First-principles data

According to ωB97M-V//r2SCAN+rVV10, SiCl2 adsorbed on the α-cristobalite SiO2 (101) surface with 2.4 OSiMe3 nm⁻² and 2.4 OH nm⁻² (non-dissociative adsorption, θ = 0.61 nm⁻²) (remark: not checked against measurements; distant slab atoms move, so it may depend on the cell's size; one of several forms of this termination; at best metastable, as a reacted form is lower in r2SCAN+rVV10) has a ΔE_ads (negative means binding) of -0.78 eV.

According to HSE06-D3//r2SCAN+rVV10, SiMe3(NHSiMe3) adsorbed on fluorinated monoclinic HfO2(-111), with 18.3 F per nm² (non-dissociative adsorption, θ = 0.76 nm⁻²) (remark: not checked against measurements; the surface is metastable, as it has a lower form; a bond of the surface opens) has a ΔE_ads (negative means binding) of -0.92 eV.

According to r2SCAN+rVV10, RuCp2 adsorbed on Ge(100)-(2×1), with one Cl on each dimer atom (coverage 0.78 per nm², intact) (remark: not checked against measurements; the gap nearly closes, so it's sensitive to the cell and method) has a ΔE_ads (negative means binding) of -0.59 eV.

According to r2SCAN+rVV10, imidazole adsorbed on β-Si3N4(0001) with 6.0 NH2 and 6.0 NH per nm² (coverage 0.67 per nm², intact) (remark: not checked against measurements) has a ΔE_ads (negative means binding) of -0.59 eV.

According to rev-vdW-DF2, RuO3 adsorbed on Ru(0001) with an Si precoverage of 15.7 nm⁻² (A = 1.02 nm²) (remark: this method missed its lab check on clean surfaces; the surface itself rearranges; an adsorbed state may be short-lived; the layer is metastable) has a binding energy to the surface (negative if bound) of -5.96 eV and a weakening of adsorption relative to the clean surface (positive if weaker) of -1.03 eV.

According to rev-vdW-DF2//r2SCAN+rVV10, Zr(NMe2)4 adsorbed on fluorinated α-Al2O3(0001), with 15.3 bridging F per nm² (non-dissociative adsorption, θ = 0.73 nm⁻²) (remark: not checked against measurements) has a ΔE_ads (negative means binding) of -0.47 eV.

At the HSE06-D3//r2SCAN+rVV10 level, OH on the Si(100)-(2×1):F surface, one F on every dimer atom (non-dissociative adsorption, θ = 0.85 nm⁻²) (remark: not checked against measurements; at best metastable, as a reacted form is lower in r2SCAN+rVV10; a bond of the surface opens) shows a ΔE_ads (negative means binding) of -2.92 eV.

At the RPBE-D3//r2SCAN+rVV10 level, RuCp2 adsorbed on fluorinated monoclinic ZrO2(-111), with 18.0 F per nm² (non-dissociative adsorption, θ = 0.75 nm⁻²) (remark: not checked against measurements; the surface is metastable, as it has a lower form; a bond of the surface opens) shows a ΔE_ads (negative means binding) of -1.09 eV.

According to RPBE//rev-vdW-DF2, MoO2Cl2 adsorbed on Mo(110) with an O precoverage of 6.2 nm⁻² (A = 1.12 nm²) (remark: the same calculation in rev-vdW-DF2 missed its lab check on clean surfaces; the layer rearranges into a higher form than its reference, and a lower one may exist; an adsorbed state may be short-lived; it may split as it lands) has a binding energy to the surface (negative if bound) of -1.68 eV and a weakening of adsorption relative to the clean surface (positive if weaker) of 1.20 eV.

According to rev-vdW-DF2, pyrrole adsorbed on TiN(111), with a full layer of O in the places of the next N, and H on one O in three (coverage 1.08 per nm², intact) (remark: not checked against measurements; an idealized termination) has a ΔE_ads (negative means binding) of -0.61 eV.